Simulation summary

manganese substituted for copper at the (112)[1-10] symmetrical tilt grain boundary in theta-CuAl2, Cu substitutional site, 1.5 Å off the boundary plane, 1 solute/0.83 nm²
functional: r²SCAN
remark: not checked against measurements
segregation energy relative to a substitutional site in bulk CuAl2 (negative = favorable segregation): -0.23 eV